## Nb3TeI7 (space group No. 156)
r2SCAN+rVV10 results
formation enthalpy: -0.68 eV atom⁻¹

## Ni6ZnO8 (space group No. 225)
DFT-r2SCAN results
formation enthalpy: -1.06 eV atom⁻¹